Simulation summary

Within HSE06, Zr substituting for Cd in Mg3CdTe4 (P-43m) (ordered alloy, chemical potentials referenced to the elemental phases) (remark: a hybrid suits this metal reservoir poorly; not checked against measurements) is found to have a midgap formation energy of 0.54 eV, a ground-state defect charge for E_F − E_V = E_g/2 of 1 e, a formation energy at the VBM for charge state +2 of -1.83 eV, a formation energy at the VBM for charge state +1 of -0.84 eV and a formation energy at the VBM for charge state 0 of 1.10 eV.
Ba on Pb's site in rock-salt PbSe (Fm-3m) (with the pure elements as reservoirs) was studied in r2SCAN+rVV10 with HSE06 band edges (remark: not checked against measurements), where its midgap formation energy equals -3.27 eV and its ground-state defect charge for E_F − E_V = E_g/2 equals 0.00 e.
Within HSE06, Be substituting for Pb in B1 PbS (μ_i = μ_i(pure element) for every species) (remark: not checked against measurements) is found to have a midgap formation energy of -0.18 eV, a ground-state defect charge for E_F − E_V = E_g/2 of 0.00 e and a formation energy at the VBM for charge state 0 of -0.18 eV.
Mg substituting for Ga in luzonite-type Ga3AlAs4 (ordered alloy, chemical potentials referenced to the elemental phases) was studied in rev-vdW-DF2 with HSE06 band edges (remark: not checked against measurements), where its midgap formation energy equals -0.05 eV and its ground-state defect charge for E_F − E_V = E_g/2 equals -1 e.